Simulation summary

We ran r2SCAN+rVV10 on monoclinic La₆BiAs₂P₃ [C2/m, #12] (remark: metallic, and in good metals electrons carry most of the heat) and found that its Pugh ratio (K/G) is 1.65, its P-wave velocity VP is 4.61 km s⁻¹, its S-wave velocity VS is 2.67 km s⁻¹, its average acoustic velocity is 2.96 km s⁻¹, its Debye temperature is 285 K and its minimal lattice thermal conductivity (k_min) is 0.58 W m-1 K-1. We ran r²SCAN on monoclinic Y₅Ga₂ [C2/c, #15] (remark: metallic, and in good metals electrons carry most of the heat) and found that its Pugh ratio (K/G) is 1.78, its P-wave velocity VP is 4.39 km s⁻¹, its S-wave velocity VS is 2.49 km s⁻¹, its average acoustic velocity is 2.77 km s⁻¹, its Debye temperature is 270 K and its minimal lattice thermal conductivity (k_min) is 0.56 W m-1 K-1. We ran r²SCAN on orthorhombic Tb₂Tl [Pmmn, #59] (remark: metallic, and in good metals electrons carry most of the heat) and found that its Pugh ratio (K/G) is 2.14, its P-wave velocity VP is 3.04 km s⁻¹, its S-wave velocity VS is 1.63 km s⁻¹, its average acoustic velocity is 1.82 km s⁻¹, its Debye temperature is 178 K and its minimal lattice thermal conductivity (k_min) is 0.38 W m-1 K-1. When orthorhombic ZrIrGa₂ [Cmcm, #63] is calculated with r²SCAN (remark: metallic, and in good metals electrons carry most of the heat), the Pugh ratio (K/G) is 2.49, the P-wave velocity VP is 4.84 km s⁻¹, the S-wave velocity VS is 2.48 km s⁻¹, the average acoustic velocity is 2.78 km s⁻¹, the Debye temperature is 324 K and the minimal lattice thermal conductivity (k_min) is 0.84 W m-1 K-1.